Simulation summary

CuMoO4 [Cmcm] was studied in r2SCAN meta-GGA, where its maximum local spin moment equals 0.709 μB.

triclinic Zn2Hg3Mg2SbTe6 [P1, No. 1] (middle pair) was studied in r2SCAN meta-GGA, where its a equals 8.979 Å, its lattice constant b equals 10.18 Å, its lattice parameter c equals 11.85 Å and its closest separation of the Sb atom pair equals 4.579 Å.